{"formula": "rhombohedral Y2NiAlO6", "sg": "R-3, #148", "case": "+1% equibiaxial strain in (0001)", "xc": "PBEsol", "lattice strain perpendicular to the (0001) planes [%]": -0.762}
{"formula": "rhombohedral InGaS3", "sg": "R3c, #161", "case": "+1.5% equibiaxial strain in (0001)", "xc": "r²SCAN", "lattice strain perpendicular to the (0001) planes [%]": -1.043}
{"formula": "LaRu3As2", "sg": "P6/mmm", "case": "-0.8% biaxial strain in the (0001) plane", "xc": "PBEsol", "lattice strain perpendicular to the (0001) planes [%]": 0.665}
{"formula": "Be2YN2Cl", "sg": "P-6m2", "case": "-1.6% biaxial strain in the (0001) plane", "xc": "PBE", "lattice strain perpendicular to the (0001) planes [%]": 0.168}
{"formula": "trigonal ordered W0.75Mo0.25SSe", "sg": "P3m1, #156", "case": "-2% equibiaxial strain in (0001)", "xc": "PBE+D3(BJ)", "lattice strain perpendicular to the (0001) planes [%]": 0.726}
{"formula": "trigonal Pb2CaI6", "sg": "P3m1, #156", "case": "+1.5% equibiaxial strain in (0001)", "xc": "PBE+D3(BJ)", "lattice strain perpendicular to the (0001) planes [%]": -1.376}
{"formula": "hexagonal LaYH6O6", "sg": "P-6, #174", "case": "-1.2% equibiaxial strain in (0001)", "xc": "r²SCAN", "lattice strain perpendicular to the (0001) planes [%]": 0.893}
{"formula": "rhombohedral tantalum disulphide", "sg": "R-3m, #166", "case": "-0.5% equibiaxial strain in (0001)", "xc": "PBE+D3(BJ)", "lattice strain perpendicular to the (0001) planes [%]": 0.196}
{"formula": "trigonal Zn6SeS2Te3", "sg": "P31m, #157", "case": "-0.8% equibiaxial strain in (0001)", "xc": "PBEsol", "lattice strain perpendicular to the (0001) planes [%]": 0.466}
{"formula": "rhombohedral VCr2AlO6", "sg": "R3, #146", "case": "-1% equibiaxial strain in (0001)", "xc": "PBE", "remark": "not the ground state", "lattice strain perpendicular to the (0001) planes [%]": 0.898}
{"formula": "rhombohedral ordered Mg0.5Cd0.5SnO3", "sg": "R3, #146", "case": "-2% equibiaxial strain in (0001)", "xc": "PBEsol", "lattice strain perpendicular to the (0001) planes [%]": 1.885}
{"formula": "trigonal ordered Ge0.25Si0.75O2", "sg": "P3, #143", "case": "-1.2% equibiaxial strain in (0001)", "xc": "PBEsol", "lattice strain perpendicular to the (0001) planes [%]": 0.300}